DFT results

formula; space group; theory; remark; energy of mixing ΔE_mix (reference states: NaBeP and NaBeAs, both in space group P4/nmm) [meV per atom]
ordered NaBeAs₀.₅P₀.₅; Imma; AM05; doubtful: it includes the strain energy of another functional's geometry; 1.123